DFT results

Crystal & Space group & Case & Theory & Remark & Result \\
\hline
bare β-Si3N4(0001) & - & I atom (bonded to Si of the surface) of reacted SiH2I2 (split into H2ISi (on N and Si) and I (on Si)), coverage 0.67 per nm² & r2SCAN on r2SCAN+rVV10 geometries & the surface is metastable, as it has a lower form; other products may be lower & Bader charge of I (ground state) -0.54 e; Bader charge of I (with the core hole, counting its charge) 0.11 e; adsorbate's gain of Bader electrons with the core hole (which overstates the charge transfer) 0.32 \\
bare m-HfO$_2$($\bar{1}$11) surface & - & I atom (bonded to 2 Hf of the surface) of reacted TiI4 (split into I3Ti (on Hf and O) and I (on Hf)), areal coverage of 0.76 per square nanometer & r2SCAN on r2SCAN+rVV10 geometries & other products may be lower & Bader charge of I (ground state) -0.60 e; Bader charge of I (with the core hole, counting its charge) 0.09 e; adsorbate's gain of Bader electrons with the core hole (which overstates the charge transfer) 0.23 \\
IrAl & Pm$\bar{3}$m, cubic & I$_{\mathrm{i}}$ diffusion, highest-energy transition state of 3D migration, I with 3 Al and 5 Ir neighbors, host Al off-site & r2SCAN & the real crystal is probably full of vacancies, unlike this ideal one & Bader charge of I -0.47 e; Bader volume of I 18.9 Å³ \\
bare anatase TiO2(101) & - & I atom (bonded to Si, and to Ti of the surface; one of 2 alike) of intact adsorbed SiH2I2, coverage 0.86 per nm² & r2SCAN on r2SCAN+rVV10 geometries & at best metastable, as a reacted form is lower & Bader charge of I (ground state) -0.51 e; Bader charge of I (with the core hole, counting its charge) 0.12 e; adsorbate's gain of Bader electrons with the core hole (which overstates the charge transfer) 0.12 \\